| compound | system | functional | remark | result |
|---|---|---|---|---|
| a free-standing (100) film of 6 cation layers cut from polar orthorhombic (Pca21) Hf0.5Zr0.5O2 | polar axis c, Hf and Zr in alternate planes, 1×2 cell, bare, doped with 2 Y for Hf and 1 O vacancy per 51 Å² cell, dopants in the outermost cation layer at the face with the lower vacuum level before doping | r2SCAN+rVV10 | not checked against measurements; the doped film is only metastable | mean effective coordination number of Y 4.6; mean bond length of Y 2.204 Å; mean Bader charge of Y 2.21 e; shortest distance from Y to Y 3.79 Å; shortest distance from Y to O vacancy 2.42 Å; mean change in the bond vectors far from the dopants 0.02 Å |
| isolated slab with 6 metal-atom layers built from bulk ferroelectric Pca21 ZrO2 in the (100) orientation | polar axis c, 1×2 cell, bare, doped with 2 Y for Zr and 1 O vacancy per 51 Å² cell, dopants in the outermost cation layer | r2SCAN+rVV10 | not checked against measurements; the doped film is only metastable | mean effective coordination number of Y 5.0; mean bond length of Y 2.235 Å; mean Bader charge of Y 2.23 e; shortest distance from Y to Y 4.31 Å; shortest distance from Y to O vacancy 2.51 Å; mean change in the bond vectors far from the dopants 0.02 Å |
| 8-cation-layer α-Al2O3(10-10) slab (corundum, R-3c) in vacuum | indexed on a 4.8 × 4.8 × 13.0 Å cell, 2×1 cell, bare, doped with 1 Y for Al per 123 Å² cell, dopants in the middle layers | r2SCAN+rVV10 | not checked against measurements | mean effective coordination number of Y 5.7; mean bond length of Y 2.190 Å; mean Bader charge of Y 2.19 e; mean change in the bond vectors far from the dopants 0.03 Å |